Simulation summary

DFT-r2SCAN gives the (110) face of orthorhombic Sn₂SSe₂Te (space group Imm2) (10.9 Å thick film) (remark: doubtful: it includes the strain energy of another functional's geometry) a surface energy of 0.28 J m-2.

DFT-PBEsol predicts that the (100) surface of SrAg2Al2 (space group I4/mmm) (4.3 Å film) has a surface energy of 1.01 J m-2.

r²SCAN+SOC gives the (001) face of orthorhombic Rh₅In₆ (space group Immm) (6.8 Å thick film) (remark: doubtful: it includes the strain energy of another functional's geometry) a surface energy of 1.13 J m-2.

SevenNet-l3i5 (machine-learned potential) predicts that the (11-20) face of rhombohedral BaSr₂Cu (space group R-3m) (6.5 Å thick film) has a surface energy of 0.22 J m-2.

MS0 predicts that the (11-20) face of rhombohedral SrGeF (space group R-3m) (4.1 Å thick film) (remark: doubtful: it includes the strain energy of another functional's geometry) has a surface energy of 0.60 J m-2.

r²SCAN+rVV10 gives the (001) surface of VF3 (space group Pnma) (7.8 Å film) a surface energy of 0.98 J m-2.

DFT-r2SCAN predicts that the (11-20) face of rhombohedral YRhAl₄Ge₂ (space group R-3m) (4.1 Å thick film) has a surface energy of 1.26 J m-2.

DFT-r2SCAN gives the (100) face of orthorhombic Ni₅Al₃ (space group Pbam) (7.4 Å thick film) a surface energy of 2.40 J m-2.

DFT-HSE06 gives the (001) face of orthorhombic Nb₃WMo₈ (space group Immm) (4.7 Å thick film) (remark: doubtful: it includes the strain energy of another functional's geometry) a surface energy of 3.96 J m-2.

DFT-PBEsol gives the (11-20) face of rhombohedral CsLaTe₂ (space group R-3m) (7.0 Å thick film) a surface energy of 0.48 J m-2.

N12 predicts that the (100) face of tetragonal RaAgPoF (space group P4/nmm) (7.0 Å thick film) has a surface energy of 0.30 J m-2.

DFT-HSE06 predicts that the (010) face of monoclinic Sc₅ZrP₆ (space group C2/m) (11.1 Å thick film) (remark: doubtful: it includes the strain energy of another functional's geometry) has a surface energy of 1.62 J m-2.

DFT-r2SCAN gives the (010) surface of Ti3C2N (space group Immm) (6.4 Å film) a surface energy of 1.68 J m-2.

r²SCAN+SOC gives the (001) face of cubic Mo (space group Pm-3n) (3.1 Å thick film) a surface energy of 2.98 J m-2. In the lab, Mo (Im-3m) shows a mean surface energy of 2.6 J/m².

MACE-MPA-0 (machine-learned potential) predicts that the (100) surface of Ba2Au5Ga (space group I4mm) (9.8 Å film) has a surface energy of 0.56 J m-2.

r²SCAN+SOC gives the (11-20) face of rhombohedral CuSiAsS (space group R3m) (5.6 Å thick film) (remark: doubtful: it includes the strain energy of another functional's geometry) a surface energy of 0.67 J m-2.